DFT-PBEsol run on intermetallic Ca2Zn3 [Immm] finished: mean atomic volume = 21.8 Å3/atom
DFT-HSE06 run on copper iridium sulfide (CuIrS2) [P21/m] (remark: doubtful) finished: mean atomic volume = 18.5 Å3/atom
DFT-HSE06 run on Sr2Ni2Si5Ge [Amm2], under 4 GPa finished: mean atomic volume = 16.6 Å3/atom
DFT-PBEsol run on MoW2AlN4 [P3m1] finished: mean atomic volume = 11.3 Å3/atom
DFT-PBEsol run on rubidium lithium copper bromide (RbLiCu2Br4) [I222] finished: mean atomic volume = 28.5 Å3/atom
DFT-PBEsol run on MgBePb2P2As2 [P1] finished: mean atomic volume = 24.4 Å3/atom
DFT-r2SCAN run on barium magnesium telluride (BaMgTe2) [P4/mmm] finished: mean atomic volume = 36.7 Å3/atom
PET-OMat-S (machine-learned potential) run on titanium copper indium nitride (Ti4CuInN2) [P-6m2] finished: mean atomic volume = 13.6 Å3/atom